The neutral O self-interstitial in BaO6Se2Sr (space group R-3, #148) (30-atom supercell, referenced to the pure elements) was studied in r²SCAN, where its ΔE$_f$ equals -1.01 eV.
The Pd$_{\mathrm{Al}}$[0] defect in tetragonal AlGaCu$_2$Pd$_2$Zr$_2$ (space group P$\bar{4}$m2, tetragonal) (32-atom supercell, referenced to the pure elements) was studied in HSE06 (remark: doubtful: it includes the strain energy of another functional's geometry), where its ΔE$_f$ equals 0.86 eV.